DFT results

Task: estimate the RPBE on r²SCAN geometries result for fluorine on the silicon sublattice at the (0001) stacking fault in TaSi2 (space group P6222) (with a shift of 1/6[2-1-10]) (remark: not checked against measurements; a lower structure may be missing).
Answer: segregation energy at the site closest to the fault plane (negative = bound) -0.392 eV

Q: What does RPBE on r²SCAN geometries give for Sn on Nb's site at the top of the slip by 1/2[1-11] on (110) in Nb (space group Im-3m) (remark: not checked against measurements)?
A: The segregation energy at the site closest to the fault plane (negative = bound) is 0.016 eV.